Formula  System  Functional  Remark  ⁷¹Ga NMR quadrupolar coupling parameter C_Q [MHz]
reduced-density amorphous InGaZnO4 (ρ = 5.53 g cm⁻³)  Ga atom (bonded to 4 O; 3.05 Å from the defect) at interstitial H (charge +1; as a hydroxyl; nearest metals In at 2.6 Å, In at 2.6 Å, Zn at 2.8 Å, Ga at 3.0 Å and Ga at 3.0 Å)  LAK on r2SCAN geometries  such values missed their lab check; a learned potential made the glass  -10.7